Computed values

According to DD-RSH-CAM, a Ta<sub>i</sub> center in IGZO (ZnInGaO<sub>4</sub>) [No. 160] (remark: the guest may have taken a host atom's site; this charge state isn't settled) has a nearest-neighbour Ta–O distance, charge state +5 of 1.92 Å.